Computed values

When the etch step (*N)2(*NH)Si(CF3) + H2O(g) → (*N)2Si(CF3)(OH) + *NH2 (H2O breaking the Si-N back bond (to *NH)) on β-Si3N4(0001) terminated with 6.0 NH2/nm² and 6.0 NH/nm² (1.50 nm² cell) is calculated with rev-vdW-DF2//r²SCAN+rVV10 (remark: not checked against measurements), the adsorption energy of the reactant in the initial state, negative when bound is -0.43 eV and the reaction energy from the separated reactants to the product is 1.71 eV.

We ran DD-PBE0 on nitrogen incorporated in place of oxygen in an amorphous In-Ga-O network (In-to-Ga ratio of 1 to 1) (at an O site originally bonded to Ga at 1.88 Å, Ga at 1.90 Å, In at 2.18 Å) (remark: a learned potential made the glass; not checked against measurements, and a related check on crystals missed; a single hole may be bound too weakly; one site in one model; may include the glass's own relaxation) and found that its U_eff is -0.88 eV.

We ran PBE0-D3(BJ)//ωB97X-D3(BJ) on the gas-phase dissociative electron attachment e⁻ + SH(OMe) → SH⁻ + OCH3 (remark: not checked against measurements) and found that its minimum energy thermochemically required for the reaction at 0 K is 0.20 eV.

We ran ωB97M-V//ωB97X-D3(BJ) on gaseous AlO2⁺ (singlet, rearranged, cation of: aluminium dioxide) (remark: a ground state's spin is unsure; spin-contaminated) and found that its ΔE_elec(triplet − singlet) is -0.01 eV.

When Br transfer from adsorbed MoOBr3 to the Mo/Si-terminated tetragonal MoSi2(110) surface to give MoOBr2* and Br* is calculated with harmonic transition-state theory on RPBE//rev-vdW-DF2, the log10 kf(200 °C) in s⁻¹ is 10.8, the log10 kf(300 °C) in s⁻¹ is 11.2, the log10 kf(400 °C) in s⁻¹ is 11.4 and the log10 of the reverse rate constant in s⁻¹ at 300 °C, per site at unit coverages is 12.5.

When a pair made of an interstitial oxygen atom and a carbon self-interstitial in 4H-SiC in No. 186 (4H polytype, charge +2, Cs symmetry, local vibrational mode: the highest of 6 found about its light atoms, mainly a stretch of C-C) is calculated with HSE06 at r²SCAN's lattice (remark: further local modes may be missing), the harmonic frequency is 1534 cm-1.

We ran r²SCAN+rVV10 on a single W adatom on one layer of pseudomorphic Ag on Ru(0001) (remark: the adatom is metastable, as it's lower once it enters or rearranges the surface; the added element's arrangement is assumed) and found that its adatom–Ag bond length (shortest) at the most stable site is 2.75 angstrom, its height above the topmost atom of the clean surface at the most stable adsorption site is 2.21 angstrom, its net atomic charge from Bader analysis at the most stable site is 0.29 e and its adatom local spin magnetic moment, magnitude, by Hirshfeld analysis at the energetically most favourable site is 4.26 Bohr magnetons.

We ran rev-vdW-DF2 on the surface reaction between MoO2Cl2* and AlH2* giving AlH2Cl* and MoO2Cl* on molybdenum (110) (remark: this method puts whole depositions too far uphill) and found that its ΔE_rxn (species adsorbed separately) is -0.16 eV.

When methoxo(methyl)bis(methylcyclopentadienyl)hafnium adsorbed on amorphous TiO2 with 4.1 OH per nm² (1.46 nm² cell) is calculated with rev-vdW-DF2//r²SCAN+rVV10 (remark: not checked against measurements; one patch of a glass that a learned potential made), the energy change on adsorption of the intact molecule (negative if bound) is -1.32 eV.

We ran hybrid DFT (HSE06) on an interstitial phosphorus atom in ferroelectric LiTaO3 in No. 161 and found that its shortest P–O bond length, q = +5 is 1.72 angstrom, its shortest P–O bond length, q = +3 is 1.66 angstrom, its shortest P–O bond length, q = -1 is 1.77 angstrom and its shortest P–Li bond length, q = -3 is 2.26 angstrom.

We ran HSE06 ΔSCF on r²SCAN+rVV10 geometries on a C atom (in a molecule with no bond to the surface; bonded to 2 H, C and Ru; one of 2 alike) of intact adsorbed (2,4-dimethylpentadienyl)(ethylcyclopentadienyl)ruthenium on amorphous SiO2 with 4.1 OH per nm² (coverage 0.69 per nm²) (remark: not checked against measurements; one small patch, and a learned potential made the glass; the surface is metastable, as it has a lower form) and found that its core-level C 1s binding-energy shift (relative to C bonded to 2 H, C and Ru in gaseous Ru(EtCp)(dmpd)) is 0.21 eV.

We ran HSE06 on r²SCAN geometries on a Zn atom (neighbours O at 1.97, 1.98, 1.99 and 2.01 Å; nearest metal Ga at 2.83 Å; 5.25 Å from the defect) at an O vacancy holding one H (charge 0; as H on metal; the missing O was bonded to 4 Zn; nearest metals Zn at 1.5 Å, Zn at 2.3 Å, Zn at 2.9 Å, Zn at 3.1 Å and Zn at 3.2 Å) in amorphous 1:1:4 indium-gallium-zinc oxide (remark: a learned potential made the glass; it may ionize in a larger cell; this form is never the stable one in HSE06) and found that its integrated s spin density within the atom's PAW sphere is 0.006 electrons, its p spin population ρp inside the atom's PAW sphere is 0.004 electrons and its local d spin magnetization in the PAW sphere is 0.000 electrons.

We ran DFT (PBEsol) on Sr-doped monoclinic Hf0.25Zr0.75O2 (P21/c) with Sr on 3.12% of cation sites and charge-compensating vacancies on 1.56% of O sites (stress-free, one quasi-random Zr24Hf7SrO63 cell) and found that its one third of the trace of the static dielectric tensor at fixed strain is 20.2, its lowest principal static κ at fixed strain is 16.7, its intermediate principal static κ at fixed strain is 21.2 and its maximum principal value of the clamped static dielectric tensor (constant strain) is 22.7.

We ran ωB97M-V//ωB97X-D3(BJ) on gaseous Co2(CO)8 (name: dicobalt octacarbonyl) (remark: spin-contaminated) and found that its positive-ion energy change on relaxing from the neutral's geometry (ion undergoes rearrangement) is -0.62 eV and its anion energy at the rearranged equilibrium geometry minus that at the neutral geometry is -0.68 eV.

We ran transition-state theory on r²SCAN+rVV10 (no better than guessing on published processes) on the initial uptake of MoOCl4 with no inhibitor on Cu2O(100) with 5.6 bridging OH per nm² (a model of copper's native oxide) versus amorphous SiO2 with 4.1 OH per nm² (precursor at 10 Pa) (remark: this method missed its lab check on sticking probabilities; first steps on ideal surfaces, not a film's selectivity; one patch of a glass that a learned potential made; the slab has a lower form; this approach missed its lab check on selectivity; uptake on oxidised Cu may be too high) and found that its log10 of the uptake rate ratio, surface-oxidized Cu versus SiO2, 250 °C is 1.2, its log10 of the uptake rate ratio, surface-oxidized Cu versus SiO2, 400 °C is 1.8 and its log10 of the uptake rate ratio, surface-oxidized Cu versus SiO2, 550 °C is 2.3.

When ZrO2:Ce (Pca2₁, Ce on 6.25% of cation sites) ((001) film at -3% biaxial strain, one quasi-random Zr30Ce2O64 cell, single domain, axis 1 the long one and 3 along the polarization as counted from fluorite) is calculated with DFT-LDA (remark: not checked against measurements), the stiffness tensor element c11 is 463 GPa, the stiffness tensor element c22 is 389 GPa, the stiffness tensor element c33 is 426 GPa, the stiffness tensor element c23 is 166 GPa, the stiffness tensor element c13 is 165 GPa and the stiffness tensor element c12 is 228 GPa.